Relaxed structures from a DFT study of these cases:
- a regular Si-Si bond with added F near the interface of SiO2 on Si0.75Ge0.25(001) strained to Si
- a regular Si-Si bond near the interface of SiO2 on Si0.75Ge0.25(001) strained to Si

They can include metastable forms and reference structures, such as a clean host or a free molecule. Learned potentials proposed many of the starting structures, and made any amorphous part.

A periodic cell (FGe20H6O69Si113, net moment 1 μB), relaxed in r2SCAN:
209
Lattice="10.8886 0 0 0 10.8886 0 0.5327 0.1803 30.2467" pbc="T T T"
O 2.808 8.196 0.121
O 8.332 2.7 0.218
Si 4.401 4.111 0.623
Si 1.653 7.104 0.57
Si 3.926 9.318 0.602
Si 1.283 1.277 0.708
Si 7.254 1.56 0.735
Si 7.455 7.374 0.734
Si 9.145 9.103 0.73
Si 9.447 3.763 0.813
Si 2.803 5.412 1.832
Si 8.323 5.513 1.936
Si 5.573 8.199 1.907
Si 2.824 0.03 1.97
Si 5.683 2.758 2.038
Si 0.105 8.21 1.952
Si 8.299 10.856 2.08
Si 0.043 2.597 2.181
Si 4.199 6.773 3.224
Si 4.216 1.397 3.317
Si 1.496 4.069 3.311
Si 9.707 6.797 3.328
Si 1.449 9.571 3.346
Si 6.999 4.147 3.365
Si 6.842 9.553 3.358
Si 9.626 1.253 3.525
Si 2.881 8.182 4.635
Si 8.284 8.173 4.629
Si 2.857 2.739 4.715
Ge 5.507 5.424 4.716
Si 8.321 2.766 4.762
Ge 0.143 5.426 4.758
Ge 5.525 10.912 4.786
Ge 10.931 10.726 4.913
Ge 1.483 1.358 6.117
Si 4.177 4.065 6.138
Ge 1.579 6.83 6.112
Ge 6.918 6.814 6.083
Si 4.158 9.507 6.13
Ge 6.927 1.45 6.16
Si 9.67 4.062 6.17
Si 9.487 9.354 6.321
F 8.431 8.322 7.377
Si 2.889 5.445 7.548
Si 8.314 5.436 7.518
Si 5.548 8.203 7.524
Si 2.858 10.895 7.53
Si 8.292 0.104 7.572
Si 0.15 2.737 7.556
Si 5.546 2.779 7.557
Si 0.224 8.151 7.556
Si 4.194 1.395 8.875
Si 9.655 1.423 8.935
Si 1.528 4.077 8.897
Si 6.967 4.094 8.897
Si 4.215 6.847 8.907
Si 9.694 6.795 8.888
Si 1.531 9.53 8.905
Si 6.921 9.577 8.901
Si 8.309 8.175 10.236
Si 2.891 2.748 10.284
Si 8.308 2.772 10.328
Ge 11.011 5.397 10.293
Ge 5.591 5.456 10.3
Si 2.875 8.208 10.312
Ge 5.518 10.916 10.291
Ge 11.004 10.868 10.299
Ge 1.539 1.377 11.689
Ge 6.891 1.426 11.714
Si 4.233 4.082 11.699
Si 9.669 4.074 11.738
Ge 1.523 6.791 11.686
Ge 6.994 6.848 11.712
Si 9.606 9.482 11.659
Si 4.175 9.581 11.716
Si 10.948 8.111 13.023
Si 5.57 8.245 13.023
Si 8.231 10.835 13
Si 11.048 2.718 13.076
Si 2.925 5.439 13.087
Si 8.344 5.445 13.123
Si 5.546 2.795 13.18
Si 2.858 10.914 13.161
Si 9.61 1.292 14.272
Si 1.424 9.436 14.336
Si 1.567 4.062 14.426
Si 4.278 6.894 14.391
Si 6.894 9.537 14.448
Si 6.985 4.144 14.524
Si 9.658 6.813 14.519
Si 4.191 1.431 14.577
Si 10.901 10.755 15.609
Si 8.383 2.659 15.725
Si 2.813 8.166 15.72
Ge 11.102 5.418 15.836
Si 8.285 8.231 15.827
Ge 5.777 5.748 15.865
Ge 5.588 10.928 15.92
Si 3.035 2.982 15.969
O 1.081 0.903 16.301
Si 10.086 3.626 17.002
Si 4.215 4.613 17.106
Si 1.822 6.584 17.143
Si 3.965 9.622 17.108
Si 9.427 9.767 17.125
Si 7.305 1.169 17.173
Si 0.818 2.01 17.457
O 2.326 2.627 17.467
Ge 6.948 7.189 17.516
O 3.034 5.615 17.674
O 8.373 10.914 17.677
H 3.036 10.546 17.817
O 5.022 3.99 18.375
H 9.661 3.992 18.365
O 9.998 8.979 18.449
O 6.804 2.018 18.474
O 1.111 7.229 18.458
Si 5.348 8.574 18.622
O 11.207 1.198 18.767
Si 6.326 3.417 19.13
O 7.555 4.483 19.164
O 9.599 6.425 19.206
Si 10.639 7.682 19.192
Si 8.017 6.037 19.392
O 5.943 9.866 19.468
O 4.76 7.543 19.767
Si 10.924 1.243 20.354
O 5.854 3.125 20.631
O 9.333 1.188 20.717
O 11.048 8.143 20.687
O 0.672 2.62 20.878
O 4.648 0.805 21.024
O 7.748 6.344 20.978
Si 5.641 10.423 20.965
O 0.704 10.79 20.986
O 3.259 2.989 21.238
Si 4.563 7.682 21.375
Si 4.714 2.36 21.476
O 1.588 4.984 21.618
Si 10.936 9.453 21.631
O 7.039 10.911 21.586
O 3.037 7.286 21.725
Si 8.597 0.27 21.846
Si 1.779 3.365 21.781
O 4.935 9.21 21.788
O 9.354 9.728 21.877
O 5.516 6.678 22.199
Si 7.014 6.121 22.412
Si 2.326 6.086 22.545
O 6.994 4.561 22.87
O 5.201 2.543 23.012
O 0.787 9.18 23.032
O 8.744 0.994 23.275
O 1.509 2.84 23.282
O 3.47 5.256 23.338
O 7.696 6.98 23.604
O 1.335 6.698 23.657
Si 6.206 3.515 23.837
H 1.971 3.24 24.027
Si 0.661 8.064 24.191
O 10.014 7.747 24.487
Si 8.087 1.216 24.726
O 7.204 2.573 24.688
O 5.345 4.389 24.895
Si 3.915 5.129 24.876
Si 8.576 7.225 24.938
O 7.183 10.803 25.125
O 2.75 4.2 25.528
O 1.354 8.6 25.529
O 4.021 6.583 25.559
O 8.714 5.816 25.743
O 9.311 1.43 25.759
O 7.955 8.373 25.907
O 5.434 8.83 25.923
Si 6.876 9.562 26.133
H 2.812 10.604 26.056
O 0.748 2.696 26.372
Si 4.537 7.674 26.641
Si 2.141 9.447 26.658
Si 2.024 3.574 26.829
Si 10.15 2.241 26.869
O 9.349 3.614 27.211
Si 8.956 5.191 27.218
O 3.255 8.426 27.287
O 3.098 2.625 27.571
O 5.262 4.172 27.641
O 6.91 10.194 27.63
O 5.399 6.851 27.75
O 1.617 4.802 27.786
O 1.096 9.978 27.776
O 5.365 1.466 27.949
O 10.163 6.035 27.924
O 10.353 1.207 28.107
O 7.587 5.357 28.052
Si 4.553 2.832 28.238
Si 6.006 5.457 28.319
Si 6.142 0.248 28.698
Si 0.571 5.539 28.769
Si 11.022 10.781 28.796
O 9.912 9.756 29.397
O 1.369 6.748 29.487
H 7.711 7.329 29.543
O 5.083 10.218 29.513
O 7.217 0.94 29.678
O 4.413 3.122 29.828
O 10.93 4.453 29.834
O 5.75 5.376 29.926
H 2.336 2.406 29.968
O 0.957 0.345 30.108

A periodic cell (FGe20H6O69Si113, charge +1), relaxed in r2SCAN:
209
Lattice="10.8886 0 0 0 10.8886 0 0.5327 0.1803 30.2467" pbc="T T T"
O 2.833 8.212 0.147
O 8.351 2.728 0.237
Si 4.417 4.13 0.615
Si 1.672 7.118 0.577
Si 3.959 9.331 0.611
Si 1.31 1.292 0.676
Si 7.27 1.586 0.738
Si 7.469 7.413 0.718
Si 9.162 9.127 0.718
Si 9.47 3.801 0.808
Si 2.833 5.435 1.831
Si 2.859 0.062 1.944
Si 8.345 5.566 1.912
Si 0.112 8.228 1.945
Si 5.601 8.213 1.925
Si 5.703 2.788 2.03
Si 0.088 2.635 2.142
Si 8.313 10.87 2.07
Si 4.22 6.791 3.25
Si 4.246 1.416 3.309
Si 1.529 4.09 3.304
Si 7.013 4.219 3.328
Si 9.715 6.827 3.35
Si 1.505 9.574 3.31
Si 6.872 9.567 3.379
Si 9.643 1.309 3.472
Si 2.893 8.195 4.643
Si 2.909 2.774 4.691
Si 8.366 2.859 4.671
Ge 0.168 5.443 4.734
Ge 5.547 5.457 4.733
Si 8.3 8.199 4.685
Ge 5.542 0.029 4.777
Ge 0.17 10.862 4.794
Ge 6.973 1.537 6.033
Ge 1.56 1.413 6.136
Ge 1.559 6.848 6.125
Ge 6.965 6.84 6.14
Si 4.172 9.518 6.143
Si 9.678 9.462 6.125
Si 4.219 4.071 6.158
Si 9.695 4.093 6.154
Si 8.612 0.319 7.231
Si 0.199 2.788 7.525
Si 2.875 5.434 7.534
Si 8.311 5.422 7.513
Si 5.477 8.108 7.517
Si 11.017 8.153 7.542
Si 2.847 10.869 7.533
Si 5.583 2.736 7.551
F 7.41 10.482 8.291
Si 4.202 1.347 8.874
Si 9.753 1.46 8.908
Si 1.544 4.084 8.905
Si 6.956 4.08 8.9
Si 4.168 6.781 8.939
Si 9.649 6.777 8.877
Si 1.486 9.508 8.897
Si 6.593 9.23 9.212
Si 2.889 2.715 10.273
Si 8.289 2.724 10.281
Ge 5.56 5.403 10.308
Ge 10.988 5.38 10.279
Si 8.298 8.079 10.297
Si 2.819 8.168 10.3
Ge 10.993 10.845 10.296
Ge 5.38 10.866 10.418
Ge 1.522 1.356 11.695
Ge 6.884 1.38 11.71
Si 4.207 4.038 11.716
Si 9.634 4.036 11.717
Ge 1.485 6.762 11.697
Si 9.577 9.472 11.663
Ge 6.939 6.774 11.762
Si 4.055 9.512 11.8
Si 10.911 8.084 13.023
Si 5.526 8.206 13.05
Si 8.202 10.802 13.014
Si 11.021 2.699 13.064
Si 2.894 5.405 13.088
Si 8.317 5.384 13.14
Si 5.527 2.753 13.179
Si 2.784 10.888 13.211
Si 9.586 1.269 14.271
Si 1.535 4.036 14.431
Si 4.244 6.847 14.413
Si 1.366 9.397 14.37
Si 6.952 4.099 14.546
Si 9.626 6.779 14.521
Si 6.86 9.508 14.461
Si 4.165 1.399 14.585
Si 10.859 10.735 15.627
Si 8.36 2.623 15.734
Si 2.783 8.133 15.73
Ge 11.074 5.393 15.841
Si 8.26 8.202 15.828
Ge 5.755 5.716 15.883
Ge 5.555 10.899 15.932
Si 3.013 2.96 15.967
O 1.051 0.885 16.295
Si 10.062 3.599 17.008
Si 4.189 4.582 17.122
Si 3.931 9.594 17.119
Si 9.393 9.742 17.14
Si 7.273 1.141 17.187
Si 1.795 6.556 17.156
Si 0.798 1.986 17.461
O 2.307 2.6 17.461
Ge 6.926 7.17 17.524
O 3.005 5.584 17.679
O 8.329 10.875 17.688
H 2.994 10.523 17.808
O 4.992 3.958 18.388
H 9.628 3.969 18.366
O 6.78 2.001 18.477
O 1.089 7.209 18.463
O 9.972 8.952 18.451
Si 5.326 8.562 18.635
O 11.19 1.175 18.767
Si 6.304 3.399 19.142
O 7.53 4.469 19.156
O 9.582 6.401 19.203
Si 10.617 7.66 19.205
Si 8.001 6.017 19.4
O 5.916 9.861 19.466
O 4.752 7.524 19.774
Si 10.921 1.226 20.361
O 5.847 3.113 20.646
O 9.331 1.172 20.719
O 11.026 8.128 20.694
O 0.676 2.603 20.872
O 4.646 0.795 21.043
O 7.735 6.332 20.979
Si 5.635 10.412 20.974
O 0.705 10.77 20.982
O 3.256 2.978 21.258
Si 4.554 7.669 21.385
Si 4.71 2.349 21.5
O 1.58 4.972 21.623
Si 10.936 9.44 21.642
O 7.042 10.887 21.581
O 3.025 7.275 21.725
Si 1.771 3.352 21.789
O 4.929 9.197 21.79
Si 8.595 0.262 21.855
O 9.359 9.724 21.904
O 5.51 6.668 22.207
Si 7.008 6.114 22.42
Si 2.321 6.074 22.549
O 6.997 4.554 22.874
O 5.207 2.535 23.031
O 0.804 9.165 23.032
O 8.735 1.006 23.274
O 1.489 2.831 23.289
O 3.474 5.25 23.333
O 7.692 6.98 23.605
O 1.337 6.683 23.67
Si 6.211 3.514 23.849
H 1.949 3.232 24.033
Si 0.666 8.054 24.195
O 10.014 7.747 24.476
Si 8.097 1.228 24.733
O 7.211 2.582 24.708
O 5.351 4.398 24.901
Si 3.924 5.14 24.87
Si 8.579 7.227 24.934
O 7.2 10.812 25.136
O 2.758 4.218 25.529
O 4.037 6.598 25.547
O 1.348 8.591 25.54
O 8.72 5.82 25.742
O 9.33 1.446 25.758
O 7.963 8.374 25.908
O 5.446 8.848 25.935
H 2.819 10.597 26.033
Si 6.893 9.569 26.137
O 0.764 2.716 26.381
Si 4.548 7.683 26.637
Si 2.151 9.447 26.649
Si 2.044 3.591 26.83
Si 10.165 2.258 26.868
O 9.364 3.629 27.222
Si 8.975 5.207 27.217
O 3.265 8.43 27.287
O 3.122 2.642 27.568
O 5.302 4.174 27.648
O 6.939 10.203 27.638
O 5.41 6.856 27.746
O 1.65 4.819 27.797
O 1.119 9.994 27.777
O 10.19 6.055 27.912
O 5.379 1.47 27.964
O 10.372 1.226 28.111
O 7.616 5.385 28.069
Si 4.575 2.843 28.237
Si 6.031 5.471 28.317
Si 6.171 0.257 28.7
Si 0.595 5.564 28.759
Si 11.041 10.797 28.787
O 9.927 9.774 29.39
O 1.389 6.769 29.496
H 7.707 7.372 29.531
O 5.127 10.218 29.528
O 7.239 0.962 29.685
O 4.424 3.14 29.829
O 10.946 4.484 29.829
H 2.358 2.399 29.915
O 5.769 5.396 29.928
O 0.963 0.349 30.117

A periodic cell (FGe20H6O69Si113, charge -1), relaxed in r2SCAN:
209
Lattice="10.8886 0 0 0 10.8886 0 0.5327 0.1803 30.2467" pbc="T T T"
O 2.817 8.21 0.134
O 8.331 2.719 0.232
Si 4.414 4.124 0.638
Si 1.664 7.111 0.589
Si 3.94 9.329 0.619
Si 1.294 1.29 0.701
Si 7.464 7.389 0.748
Si 9.152 9.113 0.741
Si 7.256 1.576 0.76
Si 9.443 3.792 0.825
Si 2.823 5.426 1.839
Si 5.589 8.215 1.922
Si 2.837 0.052 1.962
Si 8.325 5.534 1.96
Si 0.103 8.209 1.957
Si 5.693 2.781 2.054
Si 8.301 10.862 2.088
Si 0.054 2.623 2.156
Si 4.226 6.787 3.246
Si 4.224 1.414 3.322
Si 1.509 4.077 3.304
Si 1.476 9.563 3.328
Si 7.007 4.164 3.401
Si 9.706 6.813 3.368
Si 6.855 9.561 3.392
Si 9.62 1.305 3.506
Si 2.888 8.183 4.627
Si 2.884 2.773 4.704
Ge 0.141 5.405 4.746
Si 8.289 8.192 4.693
Ge 5.522 0.032 4.783
Si 8.325 2.777 4.787
Ge 5.551 5.469 4.752
Ge 0.132 10.844 4.814
Ge 1.531 1.4 6.138
Ge 1.557 6.833 6.082
Si 4.158 9.512 6.125
Si 9.607 9.497 6.143
Ge 6.942 1.421 6.176
Si 4.201 4.091 6.155
Si 9.656 4.092 6.199
Ge 6.982 6.835 6.168
Si 0.137 8.176 7.427
Si 11.015 2.723 7.537
Si 2.864 5.452 7.537
Si 5.537 8.193 7.505
Si 2.865 10.892 7.527
Si 8.296 10.881 7.544
Si 5.572 2.783 7.554
Si 8.395 5.513 7.597
Si 1.484 9.524 8.849
Si 4.201 1.402 8.864
Si 9.638 1.38 8.911
Si 1.524 4.038 8.884
Si 6.985 4.12 8.883
Si 4.207 6.834 8.906
Si 6.875 9.548 8.882
Si 9.787 6.935 9.009
F 10.856 8.007 10.093
Si 8.198 8.181 10.23
Si 2.889 2.73 10.273
Si 8.287 2.744 10.286
Ge 11.01 5.313 10.283
Ge 5.567 5.426 10.284
Si 2.844 8.19 10.27
Ge 5.508 10.919 10.271
Ge 10.986 10.865 10.284
Si 9.557 9.476 11.645
Ge 1.521 1.369 11.674
Ge 6.891 1.408 11.703
Si 9.648 4.026 11.721
Si 4.221 4.06 11.698
Ge 1.529 6.735 11.69
Ge 6.937 6.825 11.71
Si 4.156 9.557 11.678
Si 10.93 8.089 12.997
Si 5.537 8.235 13.015
Si 8.222 10.832 13.005
Si 11.036 2.701 13.071
Si 2.933 5.415 13.099
Si 8.333 5.432 13.092
Si 2.845 10.896 13.13
Si 5.54 2.774 13.161
Si 9.598 1.286 14.278
Si 1.403 9.418 14.314
Si 1.555 4.047 14.423
Si 4.264 6.884 14.398
Si 6.87 9.531 14.437
Si 6.978 4.134 14.505
Si 9.646 6.8 14.502
Si 4.176 1.414 14.557
Si 10.892 10.74 15.596
Si 8.372 2.658 15.722
Si 2.792 8.159 15.712
Ge 11.086 5.408 15.824
Si 8.266 8.218 15.806
Ge 5.771 5.736 15.854
Ge 5.569 10.918 15.914
Si 3.022 2.965 15.954
O 1.073 0.872 16.314
Si 10.08 3.616 17
Si 4.203 4.599 17.087
Si 1.809 6.571 17.129
Si 3.948 9.611 17.105
Si 9.41 9.752 17.104
Si 7.293 1.16 17.16
Si 0.812 1.999 17.446
O 2.323 2.607 17.462
Ge 6.936 7.179 17.505
O 3.023 5.602 17.663
O 8.362 10.902 17.666
H 3.026 10.526 17.837
O 5.009 3.977 18.365
H 9.671 3.977 18.371
O 9.983 8.966 18.435
O 6.798 2.005 18.474
O 1.103 7.211 18.455
Si 5.338 8.563 18.611
O 11.205 1.206 18.774
Si 6.315 3.409 19.115
O 7.543 4.476 19.163
O 9.59 6.414 19.207
Si 10.627 7.671 19.176
Si 8.003 6.033 19.378
O 5.936 9.853 19.468
O 4.753 7.536 19.769
Si 10.916 1.24 20.354
O 5.842 3.123 20.623
O 9.325 1.18 20.717
O 11.035 8.137 20.675
O 0.659 2.609 20.905
O 4.645 0.798 21.025
O 7.739 6.341 20.971
Si 5.636 10.414 20.959
O 0.696 10.784 20.984
O 3.251 2.975 21.249
Si 4.558 7.678 21.372
Si 4.712 2.354 21.472
O 1.585 4.976 21.625
Si 10.929 9.443 21.619
O 7.032 10.9 21.589
O 3.031 7.281 21.729
Si 8.59 0.262 21.844
Si 1.773 3.356 21.793
O 4.927 9.206 21.79
O 9.349 9.721 21.88
O 5.511 6.678 22.204
Si 7.011 6.122 22.405
Si 2.323 6.081 22.547
O 6.993 4.563 22.868
O 5.205 2.54 23.008
O 0.786 9.17 23.019
O 8.741 0.988 23.273
O 1.511 2.844 23.302
O 3.468 5.256 23.342
O 7.695 6.982 23.598
O 1.328 6.69 23.658
Si 6.206 3.515 23.833
H 1.971 3.255 24.041
Si 0.659 8.063 24.184
O 10.011 7.754 24.484
Si 8.094 1.222 24.727
O 7.207 2.577 24.684
O 5.344 4.386 24.893
Si 3.92 5.136 24.878
Si 8.574 7.229 24.933
O 7.192 10.812 25.137
O 2.751 4.219 25.538
O 1.36 8.603 25.517
O 4.04 6.594 25.551
O 9.325 1.448 25.748
O 8.714 5.821 25.736
O 7.953 8.377 25.904
O 5.437 8.847 25.94
Si 6.883 9.572 26.147
H 2.819 10.6 26.055
O 0.761 2.707 26.384
Si 4.543 7.679 26.647
Si 2.14 9.446 26.655
Si 2.037 3.585 26.844
Si 10.159 2.251 26.871
O 9.356 3.626 27.206
Si 8.971 5.205 27.215
O 3.251 8.421 27.284
O 3.12 2.637 27.569
O 5.289 4.176 27.643
O 6.928 10.206 27.642
O 1.632 4.809 27.806
O 5.406 6.853 27.75
O 1.086 9.98 27.76
O 10.188 6.053 27.896
O 5.376 1.469 27.955
O 10.353 1.21 28.101
O 7.605 5.378 28.052
Si 4.573 2.841 28.247
Si 6.023 5.465 28.328
Si 6.154 0.256 28.715
Si 0.579 5.559 28.775
Si 11.026 10.786 28.796
O 9.919 9.766 29.402
O 1.381 6.762 29.494
O 5.098 10.216 29.517
H 7.721 7.341 29.556
O 7.221 0.96 29.692
O 4.43 3.135 29.832
O 10.902 4.481 29.824
O 5.767 5.384 29.929
H 2.348 2.418 29.959
O 0.981 0.354 30.087

A periodic cell (FGe20H6O69Si113, charge -1), relaxed in r2SCAN:
209
Lattice="10.8886 0 0 0 10.8886 0 0.5327 0.1803 30.2467" pbc="T T T"
O 2.818 8.188 0.138
O 8.332 2.696 0.23
Si 4.405 4.11 0.64
Si 1.662 7.094 0.595
Si 3.939 9.31 0.62
Si 1.285 1.276 0.705
Si 7.456 7.374 0.747
Si 9.147 9.096 0.739
Si 7.253 1.558 0.758
Si 9.445 3.768 0.824
Si 2.815 5.409 1.847
Si 8.324 5.514 1.944
Si 5.584 8.197 1.932
Si 2.831 0.033 1.953
Si 5.685 2.761 2.049
Si 0.099 8.194 1.96
Si 8.3 10.845 2.085
Si 0.053 2.607 2.17
Si 4.206 1.398 3.315
Si 1.505 4.066 3.323
Si 4.21 6.77 3.256
Si 1.479 9.549 3.329
Si 7.007 4.149 3.383
Si 9.704 6.783 3.36
Si 6.858 9.547 3.393
Si 9.621 1.274 3.511
Si 2.871 8.166 4.646
Si 2.87 2.746 4.717
Ge 5.539 5.436 4.738
Si 8.301 8.167 4.681
Si 8.323 2.765 4.766
Ge 0.135 5.397 4.767
Ge 0.146 10.822 4.826
Ge 5.504 10.905 4.765
Ge 6.925 1.415 6.131
Ge 1.538 6.827 6.129
Ge 6.946 6.839 6.133
Si 4.161 9.493 6.125
Si 9.623 9.459 6.14
Ge 1.496 1.409 6.175
Si 9.681 4.029 6.201
Si 4.194 4.069 6.156
Si 8.286 10.864 7.442
Si 5.566 2.755 7.548
Si 2.858 5.425 7.544
Si 8.316 5.435 7.503
Si 5.533 8.178 7.521
Si 11.011 8.162 7.527
Si 2.862 10.879 7.511
Si 10.939 2.644 7.633
Si 4.191 1.383 8.87
Si 1.489 4.037 8.874
Si 6.952 4.117 8.894
Si 4.199 6.813 8.902
Si 9.66 6.789 8.877
Si 1.526 9.506 8.875
Si 6.917 9.531 8.852
Si 9.508 1.231 9.049
F 8.426 0.165 10.111
Si 8.313 8.168 10.209
Si 2.895 2.757 10.264
Si 8.296 2.834 10.315
Ge 11.025 5.41 10.263
Ge 5.576 5.452 10.293
Si 2.873 8.194 10.274
Ge 0.216 10.851 10.306
Ge 5.535 10.919 10.264
Si 9.636 9.479 11.644
Ge 1.581 1.385 11.695
Ge 6.875 1.468 11.726
Si 4.222 4.083 11.697
Si 9.671 4.107 11.72
Ge 1.519 6.805 11.674
Ge 6.995 6.843 11.69
Si 4.176 9.581 11.679
Si 11.048 2.725 13.043
Si 10.938 8.099 13.021
Si 5.573 8.251 12.994
Si 8.234 10.841 12.982
Si 2.914 5.446 13.067
Si 8.343 5.453 13.115
Si 5.513 2.799 13.192
Si 2.88 10.91 13.154
Si 9.615 1.297 14.256
Si 1.426 9.433 14.318
Si 1.563 4.062 14.41
Si 4.278 6.902 14.368
Si 6.898 9.544 14.431
Si 6.977 4.146 14.509
Si 9.659 6.806 14.523
Si 4.185 1.426 14.592
Si 10.908 10.759 15.588
Si 8.378 2.661 15.705
Si 2.814 8.167 15.707
Ge 11.099 5.409 15.832
Ge 5.772 5.75 15.846
Si 8.28 8.231 15.815
Ge 5.594 10.923 15.918
Si 3.024 2.978 15.961
O 1.085 0.886 16.319
Si 10.076 3.619 16.993
Si 4.213 4.612 17.086
Si 1.824 6.58 17.127
Si 3.966 9.619 17.103
Si 9.427 9.768 17.101
Si 7.31 1.169 17.159
Si 0.809 2.01 17.45
O 2.31 2.642 17.466
Ge 6.942 7.189 17.502
O 3.038 5.616 17.668
O 8.386 10.921 17.67
H 3.041 10.538 17.825
O 5.023 3.989 18.36
H 9.658 3.981 18.361
O 1.114 7.224 18.449
O 10.004 8.983 18.432
O 6.813 2.018 18.468
Si 5.349 8.571 18.614
O 11.209 1.211 18.776
Si 6.326 3.418 19.113
O 7.553 4.486 19.167
O 9.596 6.43 19.201
Si 10.639 7.684 19.171
Si 8.011 6.044 19.378
O 5.948 9.859 19.472
O 4.764 7.544 19.771
Si 10.918 1.247 20.356
O 5.847 3.127 20.617
O 9.327 1.188 20.72
O 11.047 8.145 20.672
O 0.66 2.619 20.903
O 4.646 0.804 21.02
O 7.748 6.348 20.972
Si 5.639 10.422 20.961
O 0.698 10.792 20.989
O 3.254 2.984 21.238
Si 4.567 7.684 21.374
Si 4.714 2.36 21.464
O 1.589 4.983 21.627
Si 10.931 9.448 21.618
O 7.033 10.912 21.594
O 3.041 7.285 21.73
Si 8.593 0.265 21.843
Si 1.778 3.363 21.789
O 4.931 9.213 21.792
O 9.348 9.721 21.869
O 5.521 6.686 22.207
Si 7.02 6.125 22.405
Si 2.33 6.086 22.549
O 6.995 4.564 22.866
O 5.202 2.546 23.002
O 0.78 9.174 23.022
O 8.75 0.981 23.277
O 1.52 2.845 23.296
O 3.473 5.256 23.341
O 7.708 6.978 23.6
O 1.338 6.698 23.661
Si 6.207 3.515 23.829
H 1.981 3.252 24.037
Si 0.665 8.067 24.188
O 10.02 7.749 24.498
Si 8.091 1.215 24.725
O 7.206 2.571 24.676
O 5.347 4.383 24.893
Si 3.92 5.129 24.879
Si 8.58 7.224 24.939
O 7.186 10.805 25.131
O 2.752 4.206 25.533
O 1.368 8.614 25.517
O 4.033 6.584 25.557
O 8.717 5.817 25.745
O 9.317 1.439 25.753
O 7.955 8.373 25.904
O 5.437 8.834 25.939
Si 6.88 9.565 26.143
H 2.827 10.604 26.076
O 0.755 2.696 26.38
Si 4.542 7.67 26.65
Si 2.145 9.446 26.664
Si 2.032 3.575 26.838
Si 10.155 2.241 26.872
O 9.354 3.616 27.209
Si 8.966 5.195 27.222
O 3.253 8.415 27.289
O 3.113 2.626 27.567
O 5.281 4.162 27.645
O 6.924 10.2 27.636
O 1.625 4.801 27.796
O 5.404 6.841 27.752
O 1.089 9.972 27.771
O 10.18 6.039 27.915
O 5.364 1.455 27.963
O 10.349 1.198 28.1
O 7.598 5.362 28.055
Si 4.563 2.829 28.25
Si 6.016 5.452 28.33
Si 6.149 0.241 28.715
Si 0.578 5.54 28.78
Si 11.018 10.774 28.8
O 9.911 9.748 29.399
O 1.38 6.74 29.501
O 5.101 10.192 29.516
H 7.706 7.332 29.555
O 7.218 0.943 29.69
O 4.414 3.127 29.833
O 10.914 4.45 29.825
O 5.757 5.371 29.931
H 2.336 2.396 29.953
O 0.955 0.345 30.102
